Simulation summary

[AM05] tetragonal ordered BaMg0.75Zn0.25 (P4/mmm, tetragonal): calculated energy gap = 0.00 eV
[optB88-vdW] C5H4N2O2 (P21/m), at 1 GPa: calculated energy gap = 2.71 eV
[HSE06] Cu2Cr3TaS8 (R-3m) (remark: not the ground state; doubtful): calculated energy gap = 0.30 eV
[LDA] WRu (Pm-3m), on the lattice of TiRu: calculated energy gap = 0.00 eV [observed: unstrained WRu (phase not stated): band gap 0 eV (a metal, no gap)]
[AM05+SOC] hexagonal Fe3AlSn2 (P6/mmm, hexagonal): calculated energy gap = 0.00 eV
[MS0] tetragonal Ba2CoAuN (P4/mmm, tetragonal): calculated energy gap = 0.00 eV
[HSE06] trigonal Cr4ZrSe8 (P-3m1, trigonal), AFM, alternating (10-10) planes: calculated energy gap = 0.00 eV
[r2SCAN+rVV10] triclinic C6H4F8N2O6 (P-1, triclinic), biaxial ε∥ = +0.8%, (100) plane: calculated energy gap = 4.81 eV
[HISS] triclinic C8H9NOS (P-1, triclinic), under 4.5 GPa pressure: calculated energy gap = 4.72 eV
[HISS] rhombohedral Cd4ZnSTe4 (R3m, rhombohedral): calculated energy gap = 1.52 eV
[HSE06] orthorhombic MnSe (Cmcm, orthorhombic), with the lattice vectors of TiSe: calculated energy gap = 0.00 eV [observed: unstrained MnSe (NaCl type, Fm-3m): band gap 2.5 eV]
[DSH] monoclinic C6H8N2 (P21/c, monoclinic): calculated energy gap = 5.94 eV
[SOGGA] Heusler FeCo2Ge, biaxially strained by -3% in the (110) plane, cell otherwise fixed: calculated energy gap = 0.00 eV
[LDA] triclinic BaAg2TiTeS2Se (P1, triclinic): calculated energy gap = 0.98 eV
[mTASK] cubic Ba2GaSbO6 (Fm-3m, cubic): calculated energy gap = 1.86 eV
[BLYP] Ru3PtAl4 (R-3m), +1.5% biaxial strain in the (0001) plane: calculated energy gap = 0.00 eV